{"formula": "amorphous SnO2 network", "case": "one Kr atom, at one cell's bottleneck, in a ring of 5 Sn and 5 O atoms, centred 1.56 Å from the nearest atom of the undisturbed glass, closest contact Kr to O 2.45 Å", "xc": "PBE0-D3(BJ) on r2SCAN+rVV10 geometries", "remark": "not checked against measurements; a learned potential made the glass; bonds of the glass change; a lower path may be missing", "barrier to permeation (highest point of the easiest path through the glass, relative to the free gas) [eV]": 5.91, "barrier to diffusion (highest point of the easiest path through the glass, relative to the lowest site) [eV]": 3.76}
{"formula": "amorphous Sc2O3", "case": "one Kr atom, at one cell's bottleneck, in a ring of 5 Sc and 5 O atoms, centred 0.7 Å from the nearest atom of the undisturbed glass, closest contact Kr to Sc 2.52 Å", "xc": "rev-vdW-DF2 on r2SCAN+rVV10 geometries", "remark": "not checked against measurements; a learned potential made the glass; bonds of the glass change; counted from a lower form of the glass; one of the path's saddles is unconfirmed, so the barrier may be too low; a lower path may be missing", "barrier to permeation (highest point of the easiest path through the glass, relative to the free gas) [eV]": 6.39, "barrier to diffusion (highest point of the easiest path through the glass, relative to the lowest site) [eV]": 4.07}
{"formula": "amorphous GeO2 network", "case": "one H2 molecule, at one cell's bottleneck, in a ring of 9 Ge and 9 O atoms, centred 2.29 Å from the nearest atom of the undisturbed glass, closest contact H to O 2.42 Å", "xc": "rev-vdW-DF2 on r2SCAN+rVV10 geometries", "remark": "not checked against measurements; a learned potential made the glass; the top is approximate, as no saddle converged", "barrier to permeation (highest point of the easiest path through the glass, relative to the free gas) [eV]": 0.28, "barrier to diffusion (highest point of the easiest path through the glass, relative to the lowest site) [eV]": 0.41}
{"formula": "amorphous MgSiO3", "case": "one H2O molecule, at one cell's bottleneck, in a ring of 2 Mg, 5 Si and 7 O atoms, centred 1.75 Å from the nearest atom of the undisturbed glass, closest contact H to O 1.85 Å", "xc": "r2SCAN+rVV10", "remark": "not checked against measurements; a learned potential made the glass; for the intact gas, which may also react with the glass; one of the path's saddles is unconfirmed, so the barrier may be too low; a lower path may be missing", "barrier to permeation (highest point of the easiest path through the glass, relative to the free gas) [eV]": 1.20, "barrier to diffusion (highest point of the easiest path through the glass, relative to the lowest site) [eV]": 2.11, "zero-point correction to the barrier to permeation [eV]": 0.13}
{"formula": "borosilicate glass (BSG) with 4 B atoms per 15 Si atoms (Si30B8O72 cell)", "case": "one HF molecule", "xc": "r2SCAN on r2SCAN+rVV10 geometries", "remark": "not checked against measurements; the glass is a bond-switching model; in some cells one of the path's saddles is unconfirmed, so the barrier may be too low", "barrier to permeation (highest point of the easiest path through the glass, relative to the free gas, median over 5 cells) [eV]": 0.13, "barrier to diffusion (highest point of the easiest path through the glass, relative to the lowest site, median over 5 cells) [eV]": 0.62}
{"formula": "amorphous SiOₓ with x = 1.75 (modelled as Si40O70)", "case": "one H2O molecule, at one cell's bottleneck, in a ring of 10 Si and 9 O atoms, centred 2.03 Å from the nearest atom of the undisturbed glass, closest contact H to O 1.68 Å", "xc": "PBE0-D3(BJ) on r2SCAN+rVV10 geometries", "remark": "not checked against measurements; the glass is a bond-switching model", "barrier to permeation (highest point of the easiest path through the glass, relative to the free gas) [eV]": 0.38, "barrier to diffusion (highest point of the easiest path through the glass, relative to the lowest site) [eV]": 0.80}
{"formula": "amorphous Y2Si2O7", "case": "one Ar atom, at one cell's bottleneck, in a ring of 2 Y, 3 Si and 5 O atoms, centred 1.6 Å from the nearest atom of the undisturbed glass, closest contact Ar to O 2.55 Å", "xc": "PBE0-D3(BJ) on r2SCAN+rVV10 geometries", "remark": "not checked against measurements; a learned potential made the glass; bonds of the glass change; a lower path may be missing", "barrier to permeation (highest point of the easiest path through the glass, relative to the free gas) [eV]": 3.12, "barrier to diffusion (highest point of the easiest path through the glass, relative to the lowest site) [eV]": 2.60}
{"formula": "amorphous Ga2O3", "case": "one Ar atom, at one cell's bottleneck, in a ring of 5 Ga and 5 O atoms, centred 1.12 Å from the nearest atom of the undisturbed glass, closest contact Ar to O 2.57 Å", "xc": "r2SCAN+rVV10", "remark": "not checked against measurements; a learned potential made the glass; bonds of the glass change; a lower path may be missing", "barrier to permeation (highest point of the easiest path through the glass, relative to the free gas) [eV]": 4.06, "barrier to diffusion (highest point of the easiest path through the glass, relative to the lowest site) [eV]": 2.62, "zero-point correction to the barrier to permeation [eV]": 0.03}
{"formula": "amorphous GeSe2", "case": "one Kr atom", "xc": "r2SCAN on r2SCAN+rVV10 geometries", "remark": "not checked against measurements; a learned potential made the glass; in some cells one of the path's saddles is unconfirmed, so the barrier may be too low", "barrier to permeation (highest point of the easiest path through the glass, relative to the free gas, median over 5 cells) [eV]": 1.19}
{"formula": "amorphous La2Si2O7 network", "case": "one Ar atom, at one cell's bottleneck, in a ring of 3 La, 2 Si and 5 O atoms, centred 1.73 Å from the nearest atom of the undisturbed glass, closest contact Ar to La 2.68 Å", "xc": "r2SCAN+rVV10", "remark": "not checked against measurements; a learned potential made the glass; bonds of the glass change; one of the path's saddles is unconfirmed, so the barrier may be too low", "barrier to permeation (highest point of the easiest path through the glass, relative to the free gas) [eV]": 2.61, "barrier to diffusion (highest point of the easiest path through the glass, relative to the lowest site) [eV]": 1.97, "zero-point correction to the barrier to permeation [eV]": 0.03}